Crystal  Space group  Method  Average interband ε₂ between 800 and 2500 nm
La2Rh2Sb  P4/mbm  r2SCAN  31
Ga4Ir2RuCa  R-3m, rhombohedral  r2SCAN  21
Ca7Ge3N2  Cmmm, orthorhombic  r2SCAN  4.8
Ti2NiIr2AuAl2  P-4m2  r2SCAN  32
InSc2O  Cmcm, orthorhombic  r2SCAN  25
Al3AuTi2  P63/mmc, hexagonal  r2SCAN  36
ordered Pd3Te0.5Se0.5  Amm2, orthorhombic  r2SCAN  37
CuPd3La2As4  P-4m2, tetragonal  r2SCAN  30
Ba2RuPtP  P4/nmm  r2SCAN+rVV10  17
CrTiP  P-62m, hexagonal  r2SCAN  31
NiCeP  P63/mmc, hexagonal  r2SCAN  22
TaNbMo2  P4/mmm  r2SCAN  32